DFT results

| crystal | system | functional | remark | closest bonding distance of adsorbate I to surface Cu [Å] | closest bonding distance of adsorbate Si to surface Cu [Å] | largest-magnitude change in I-Si bond length on adsorption (signed) [Å] | largest-magnitude change in Si-H bond length on adsorption (signed) [Å] |
|---|---|---|---|---|---|---|---|
| SiH2I2 adsorbed on bare Cu(111) | coverage 1.14 per nm², intact | r2SCAN+rVV10 | partly dissociated, with a bond stretched by over 18%; at best metastable, as a reacted form is lower in r2SCAN+rVV10 | 2.64 | 2.37 | 0.538 | 0.011 |